{"compound": "AgPdZr2F11", "space_group": "C2/m, #12", "method": "HSE06", "computed minimum vertical gap between the valence and conduction bands [eV]": 3.16}
{"compound": "CrFe3As4", "space_group": "Pm, #6", "system": "(101) facet", "method": "r2SCAN", "remark": "on the second side of (101), next to Fe", "r2SCAN energy of H2 fragments coadsorbed on neighboring sites [eV]": 0.12}